At the optB88-vdW//r2SCAN+rVV10 level, the reaction O-H* + MoO2(acac)2 → O-MoO2(acac)* + Hacac (MoO2(acac)2 = bis(acetylacetonato)dioxomolybdenum) at a full inhibitor layer of acetic acid (bound by AcOH + OH* → C2H3O2* + H2O; 5.4 per nm²) on amorphous Al2O3 with 7.2 OH per nm² (1.11 nm² cell) (remark: not checked against measurements; one patch of a glass that a learned potential made; the inhibitors move aside, over an unknown barrier; the reference layer relaxed to a lower form; the slab has a lower form) shows a transition-state energy relative to the separated reactants of 1.43 eV, a ΔE_rxn (separated reactants → adsorbed products) of 0.66 eV and a ΔE_rxn (separated reactants → separated products) of 0.40 eV.

At the transition-state theory on HSE06-D3(BJ)//r2SCAN+rVV10 level, H2 adsorbed on amorphous HfO₂ surface model with OH at 6.7 nm⁻² and a bound Mo(CO)₅ species produced from Mo(CO)₆ with loss of CO (1.19 nm² periodic slab, gas held at 10 Pa) (remark: not checked against measurements; one patch of a glass that a learned potential made) shows a log10 of the equilibrium fractional coverage of the molecular (non-dissociated) precursor state at 250 °C, ignoring its reactions of -7.7.

According to rev-vdW-DF2//r2SCAN+rVV10, the reaction Ru(chd)(CO)3 → Ru(chd)(CO)2* + CO* (Ru(chd)(CO)3 = tricarbonyl(1,3-cyclohexadiene)ruthenium) at a full inhibitor layer of acetic acid (bound by AcOH → C2H3O2* + ½ H2; 6.7 per nm²), less one molecule per cell, on pristine Cu(111) (1.48 nm² surface unit cell) (remark: not checked against measurements; an unconfirmed saddle) has a transition-state energy relative to the separated reactants of 1.27 eV, an activation barrier from the adsorbed state of 1.81 eV and a transition-state energy difference between the inhibited and uninhibited surfaces (inhibited − uninhibited, each at its best site) of 1.70 eV.

According to optB88-vdW//r2SCAN+rVV10, the reaction Ru(tmm)(CO)3 → Ru(tmm)(CO)3* (between the inhibitors; Ru(tmm)(CO)3 = tricarbonyl(trimethylenemethane)ruthenium) at a full inhibitor layer of pyridine (bound by pyridine → C5H4N* + ½ H2; 4.2 per nm²), less one molecule per cell, on pristine Pt(111) (1.67 nm² surface unit cell) (remark: not checked against measurements; the inhibitors move aside, over an unknown barrier; the top may be a constrained point on the way into the layer) has a transition-state energy relative to the separated reactants of 0.53 eV and an activation barrier from the adsorbed state of 1.25 eV.

According to transition-state theory on rev-vdW-DF2//r2SCAN+rVV10, the reaction MoF6 → MoF4* + F* + F* at a full inhibitor layer of aniline (bound by aniline → C6H6N* + ½ H2; 2.6 per nm²) on pristine Mo(110) (1.54 nm² periodic slab, gas held at 10 Pa) (remark: not checked against measurements; each molecule is taken to wait as the bound ion; the adsorbed precursor is ionized, so this holds only at about one per cell; the inhibitors move aside, over an unknown barrier; the product can fall back, so it assumes a further step that takes 1 s; with estimated vibrations) has a log10 of the site-normalized net reaction rate in s⁻¹ at 250 °C, with competing channels neglected of -0.7, a log10 of the site-normalized net reaction rate in s⁻¹ at 400 °C, with competing channels neglected of -0.2 and a log10 of the site-normalized net reaction rate in s⁻¹ at 550 °C, with competing channels neglected of -1.8.

According to transition-state theory on r2SCAN+rVV10, tricarbonyl(cycloheptatriene)molybdenum adsorbed on a full inhibitor layer of pyridine (bound by pyridine → C5H4N* + ½ H2; 4.5 per nm²), less one molecule per cell, on clean TiN(100) surface (1.78 nm² surface unit cell) (remark: not checked against measurements; its electronic state is in doubt; with estimated vibrations) has a decadic logarithm of the molecular desorption rate constant in s⁻¹ at 150 °C of 11.9.

At the r2SCAN+rVV10 level, the reaction O-H* + Mo(cht)(CO)3 → O-Mo(CO)3(cht·H)* (Mo(cht)(CO)3 = tricarbonyl(cycloheptatriene)molybdenum) on OH-terminated a-WO₃ (4.1 OH/nm²) as a model for tungsten native oxide (1.46 nm² surface unit cell) (remark: not checked against measurements; one patch of a glass that a learned potential made) shows a reaction energy from the separated reactants to the adsorbed products, with the surface annealed of -1.28 eV.

According to transition-state theory on rev-vdW-DF2//r2SCAN+rVV10, the reaction [C4H9S]* + MoCl5 → Cl* + [C4H9S]MoCl4* at a full inhibitor layer of butanethiol (bound by BuSH → C4H9S* + ½ H2; 5.3 per nm²), less one molecule per cell, on (110)-oriented W with a (2×1) superstructure of O in threefold hollows (one O per two surface W atoms) (1.70 nm² periodic slab, gas held at 10 Pa) (remark: not checked against measurements; each molecule is taken to wait as the bound ion; from a constrained structure, not a true saddle; the adsorbed precursor is ionized, so this holds only at about one per cell; the reference layer relaxed to a lower form; the top may be a constrained point on the way into the layer; with estimated vibrations) has an Arrhenius activation energy referenced to the adsorbed state at 400 °C of 0.65 eV, a log10(k/s⁻¹) from the adsorbed state at 400 °C of 7.5 and a log10 of the forward turnover frequency in s⁻¹ at 400 °C, neglecting the reverse reaction of 3.8.

At the transition-state theory on ωB97M-V//r2SCAN+rVV10 level, HfCl4 adsorbed on a full inhibitor layer of (dimethylamino)trimethylsilane (bound by SiMe3(NMe2) + H* → SiC3H9* + C2H7N; 2.8 per nm²) on OH-terminated wurtzite ZnO(0001) with a bridging hydroxyl density of 5.6 nm⁻² (1.44 nm² periodic slab, gas held at 10 Pa) (remark: not checked against measurements; it binds more strongly between the inhibitors; rates may be too high at low temperature; the polar slab has an unscreened field; with estimated vibrations) shows a log10 of the equilibrium fractional coverage of the molecular (non-dissociated) precursor state at 250 °C, ignoring its reactions of -9.8.

At the transition-state theory on optB88-vdW//r2SCAN+rVV10 level, the reaction HfCl4 → HfCl3* + Cl* at a full inhibitor layer of 1,3-diisopropylimidazol-2-ylidene (bound by IiPr → C9H15N2* + ½ H2; 1.9 per nm²) on pristine Ru(0001) (1.57 nm² periodic slab, gas held at 10 Pa) (remark: not checked against measurements; an unconfirmed saddle; the inhibitors move aside, over an unknown barrier; with estimated vibrations) shows an Arrhenius activation energy referenced to the adsorbed state at 250 °C of 1.57 eV, a log10(k/s⁻¹) from the adsorbed state at 250 °C of -3.1, a log10 of the reverse rate constant in s⁻¹ at 250 °C of -2.2 and a decadic logarithm of the reaction probability per incident molecule at 250 °C of -14.8.

According to rev-vdW-DF2//r2SCAN+rVV10, the reaction Ru(dmbd)(CO)3 → Ru(dmbd)(CO)2* + CO (Ru(dmbd)(CO)3 = tricarbonyl(2,3-dimethylbutadiene)ruthenium) on Si(100)-(2×1):OH,H (one pair per dimer, OH confined to one side of the dimer row) (1.18 nm² surface unit cell) (remark: r2SCAN+rVV10 missed its lab check on barriers) has an activation barrier from the adsorbed state of 1.71 eV and a transition-state energy relative to the separated reactants of 1.08 eV.

At the r2SCAN+rVV10 level, tricarbonyl(trimethylenemethane)ruthenium adsorbed on a full inhibitor layer of bis(dimethylamino)dimethylsilane (bound by SiMe2(NMe2)2 + H* → SiC4H12N* + C2H7N; 2.0 per nm²) on amorphous MoO3 with 4.1 OH per nm² (a model of molybdenum's native oxide) (1.46 nm² cell) (remark: not checked against measurements; one patch of a glass that a learned potential made) shows an adsorption energy for molecular (undissociated) adsorption, negative if favorable of -0.56 eV.